Calculated properties

| Crystal | System | Method | Remark | lg θeq for molecular adsorption at 250 °C, with no reactions considered |
|---|---|---|---|---|
| a-SiO₂ with a surface OH coverage of 4.1 per nm² | bis(cyclopentadienyl)ruthenium adsorbed on a full inhibitor layer of trimethoxy(propyl)silane (bound by Si(nPr)(OMe)3 + H* → SiC5H13O2* + CH4O; 2.8 per nm²), 1.45 nm² cell, gas at 10 Pa | transition-state theory on ωB97M-V//r²SCAN+rVV10 | not checked against measurements; one patch of a glass that a learned potential made; the slab has a lower form; with estimated vibrations | -7.7 |